Q: What does r2SCAN (on a learned potential's structures, which DFT didn't relax again where its forces were small, with any size correction from that potential's own relaxations) give for Sr2ScAlO5 (Ima2) (ion: Cu, by: interstitial, directions: 1)?
A: The copper interstitial migration energy along the most favorable pathway is 1.12 eV.

Task: estimate the r2SCAN result for LaGe (Cmcm, #63).
Answer: bulk modulus B0 67 GPa

Task: estimate the r2SCAN result for Chevrel-phase Mo₆SnSe₈.
Answer: bulk modulus B0 64 GPa

Q: What does r2SCAN give for NbGe (P213)?
A: The mass per unit volume is 8.12 g/cc, the energy relative to the most stable decomposition products is 69 meV/atom, the E_coh is 5.54 eV atom⁻¹ and the density of states at the Fermi energy is 0.38 per eV per atom.

Task: estimate the r2SCAN+rVV10 result for BiLiSe₂ (P-3m1, #164).
Answer: shear modulus G 23 GPa and Young's modulus (Y) 58 GPa

Q: What does HSE06 give for Fe(SO4)F (C2/c)?
A: The V/N is 12.1 Å³ per atom.

Task: estimate the r2SCAN result for CuSrAs (P6₃/mmc, #194).
Answer: bulk modulus B0 64 GPa

Task: estimate the HSE06 result for TiMnO₄ (P2₁/c, #14).
Answer: calculated VBM–CBM gap 2.46 eV

Q: What does r2SCAN+rVV10 give for Nb5MoSb4Te10 (Fmm2)?
A: The mass per unit volume is 8.10 g/cc, the energy relative to the most stable decomposition products is 47 meV/atom, the E_coh is 4.21 eV atom⁻¹ and the density of states at the Fermi energy is 0.26 per eV per atom.

Q: What does r2SCAN give for Zr₁₆N₁₇ (P-1, #2)?
A: The bulk modulus B0 is 249 GPa.

Task: estimate the r2SCAN+rVV10 result for Th₅Ba₂S₇ (I4/mmm, #139) (spin-unpolarized).
Answer: V/N 25.2 Å³ per atom

Q: What does r2SCAN give for Zn₄OsRu₃Ni₂₄ (P4/mmm, #123)?
A: The shear modulus G is 96 GPa and the Young's modulus (Y) is 248 GPa.

Task: estimate the HSE06 result for BiScB₂O₆ (R-3, #148).
Answer: calculated minimum direct energy gap 5.31 eV and calculated band-gap energy (incl. SOC) 4.26 eV

When GeSe (Pnma) is measured, the density is 5.6 g/cm³ (orthorhombic, 298 K).
Q: What does r2SCAN+D4 give for alpha-GeSe (Pnma, #62)?
A: The mass per unit volume is 5.23 g/cc and the energy relative to the most stable decomposition products is 18 meV/atom.

Task: estimate the r2SCAN result for TbCeSe₃ (Fddd, #70).
Answer: V/N 31.9 Å³ per atom

Q: What does r2SCAN give for Pd₂CaO₅ (Cmcm, #63)?
A: The calculated VBM–CBM gap is 0.97 eV.